Simulation summary

According to hybrid DFT (HSE06), the (100) surface plane of tetragonal RuCuAl₄ (P4/nbm) (11.9 Å thick film) has a calculated energy gap of 0.0 eV.